DFT results

When AlInZn₂Y₂ (space group Cm, no. 8) is calculated with r2SCAN meta-GGA, the net magnetic moment is 0.04 μB per atom.
When ordered LiBr₀.₇₅Cl₀.₂₅ (space group Pmn2₁, no. 31) is calculated with r2SCAN meta-GGA, the distance to the next valence band is 0.00 eV.